Simulation summary

wurtzite aluminum nitride, complex of a boron substitutional on aluminum and a carbon substitutional on nitrogen, charge +2, spin 1/2, about Cs symmetry, nucleus: N with 1 B at 1.51 Å and 3 Al at 1.92 to 2.00 Å, 2.57 Å from the atom with the most spin, mean of 2 alike; r2SCAN on HSE06 geometries (remark: in a test radical the isotropic part was over 25% off the all-electron value); isotropic ¹⁴N hfcc 6.12 MHz; dipolar hyperfine coupling T of ¹⁴N (A∥ = A_iso + 2T) 1.56 MHz
hexagonal gallium nitride, complex of a magnesium substitutional on gallium and a manganese substitutional on gallium, charge +1, spin 1, about Cs symmetry, nucleus: N with 1 Mn at 1.76 Å, 2 Ga at 2.02 Å and 1 Mg at 2.14 Å, 1.76 Å from the atom with the most spin; r2SCAN on HSE06 geometries (remark: in a test radical the isotropic part was over 25% off the all-electron value); isotropic ¹⁴N hfcc -0.99 MHz; dipolar hyperfine coupling T of ¹⁴N (A∥ = A_iso + 2T) -1.88 MHz